At the DD-PBE0 on HSE06 geometries level, a defect pair of substitutional manganese on the gallium site and substitutional zinc on the gallium site (Mn<sub>Ga</sub>–Zn<sub>Ga</sub>) in alpha-gallium mononitride (charge 0, spin 3/2, about Cs symmetry, nucleus: Zn with 4 N at 2.00 to 2.13 Å, part of the defect, 3.2 Å from the atom with the most spin) shows a C<sub>Q</sub>(⁶⁷Zn) of 22.3 MHz and a spin density integrated over the atom's Voronoi cell of 0.003 electrons.